Q: What does r²SCAN give for Ba₃Sc₂WO₉ in P3̄m1, No. 164?
A: The nearest neighbours (W–O) is 1.93 Å, the nearest neighbours (Sc–O) is 2.02 Å and the nearest neighbours (Ba–O) is 2.86 Å.

Q: What does r²SCAN give for EuHg₂ in P6/mmm, No. 191?
A: The nearest neighbours (Hg–Hg) is 2.88 Å and the nearest neighbours (Eu–Hg) is 3.43 Å.

Q: What does r2SCAN+U give for palladium cobaltate delafossite?
A: The nearest neighbours (Co–O) is 1.90 Å and the nearest neighbours (Pd–O) is 1.99 Å.

Task: estimate the r²SCAN result for strontium thiogallate in Cccm, No. 66.
Answer: nearest neighbours (Ga–S) 2.26 Å and nearest neighbours (Sr–S) 3.12 Å

Q: What does r²SCAN give for matlockite-type barium fluoride chloride?
A: The nearest neighbours (Ba–F) is 2.65 Å and the nearest neighbours (Ba–Cl) is 3.23 Å.

Q: What does r2SCAN+rVV10 give for YInTe₃ in Ama2, No. 40?
A: The nearest neighbours (In–Te) is 2.75 Å and the nearest neighbours (Y–Te) is 3.04 Å.

Task: estimate the r2SCAN+U result for Sr₂MoO₄ in Pbca, No. 61.
Answer: nearest neighbours (Mo–O) 1.98 Å and nearest neighbours (Sr–O) 2.43 Å

Q: What does r2SCAN+U give for Ti2(SO4)3 in P-1?
A: The nearest neighbours (S–O) is 1.46 Å and the nearest neighbours (Ti–O) is 1.99 Å.

Q: What does r²SCAN give for LiH₃As₂O₇ in C2/m, No. 12?
A: The nearest neighbours (H–O) is 0.98 Å, the nearest neighbours (As–O) is 1.63 Å and the nearest neighbours (Li–O) is 1.98 Å.

Q: What does r²SCAN give for Cu2CdSnSe2S2 in Fmm2?
A: The nearest neighbours (Cu–S) is 2.30 Å, the nearest neighbours (Cu–Se) is 2.44 Å, the nearest neighbours (Sn–S) is 2.47 Å and the nearest neighbours (Cd–S) is 2.56 Å.

Task: estimate the r²SCAN result for KLi₂As in Pmmn, No. 59.
Answer: nearest neighbours (Li–As) 2.60 Å and nearest neighbours (K–Li) 3.38 Å

Task: estimate the r²SCAN result for K2PbP4O12 in I-4.
Answer: nearest neighbours (P–O) 1.48 Å, nearest neighbours (Pb–O) 2.54 Å and nearest neighbours (K–O) 2.77 Å

Task: estimate the r²SCAN result for Cs₂LiY(BH₄)₆ in Fm3̄, No. 202.
Answer: nearest neighbours (B–H) 1.21 Å, nearest neighbours (Y–H) 2.29 Å, nearest neighbours (Li–H) 2.35 Å and nearest neighbours (Cs–H) 3.35 Å

Q: What does r²SCAN give for LiZrSe₂ in P3̄m1, No. 164?
A: The nearest neighbours (Li–Se) is 2.73 Å and the nearest neighbours (Zr–Se) is 2.73 Å.

Task: estimate the r²SCAN result for aluminum orthovanadate in Cmcm, No. 63.
Answer: nearest neighbours (V–O) 1.65 Å and nearest neighbours (Al–O) 1.89 Å

Q: What does r2SCAN+U give for BiNiTeO₆ in P3̄1c, No. 163?
A: The nearest neighbours (Te–O) is 1.93 Å, the nearest neighbours (Ni–O) is 1.98 Å and the nearest neighbours (Bi–O) is 2.34 Å.

Task: estimate the r²SCAN result for EuRu₂As₂ in I4/mmm, No. 139.
Answer: nearest neighbours (Ru–As) 2.42 Å and nearest neighbours (Eu–As) 3.30 Å

Q: What does r²SCAN give for Mg2ZnAs2 in P3m1?
A: The nearest neighbours (Zn–As) is 2.54 Å and the nearest neighbours (Mg–As) is 2.57 Å.

Task: estimate the r²SCAN result for RbCd(CO3)F in P-6c2.
Answer: nearest neighbours (C–O) 1.29 Å, nearest neighbours (Cd–O) 2.24 Å, nearest neighbours (Cd–F) 2.27 Å and nearest neighbours (Rb–O) 2.92 Å

Task: estimate the r2SCAN+U result for Ba3Fe3NbSi2O14 in P321.
Answer: nearest neighbours (Si–O) 1.60 Å, nearest neighbours (Fe–O) 1.87 Å, nearest neighbours (Nb–O) 1.99 Å and nearest neighbours (Ba–O) 2.68 Å

Task: estimate the r²SCAN result for potassium chromium disulfide in R3̄m, No. 166.
Answer: nearest neighbours (Cr–S) 2.46 Å and nearest neighbours (K–S) 3.10 Å

Task: estimate the r²SCAN result for KNd(SO₄)₂ in P1̄, No. 2.
Answer: nearest neighbours (S–O) 1.47 Å, nearest neighbours (Nd–O) 2.42 Å and nearest neighbours (K–O) 2.67 Å

Q: What does r²SCAN give for La₃Re₂O₁₀ in C2/m, No. 12?
A: The nearest neighbours (Re–O) is 1.87 Å and the nearest neighbours (La–O) is 2.39 Å.

Task: estimate the r²SCAN result for Lu₃(SeO₃)₄F in P6₃, No. 173.
Answer: nearest neighbours (Se–O) 1.67 Å, nearest neighbours (Lu–O) 2.19 Å and nearest neighbours (Lu–F) 2.28 Å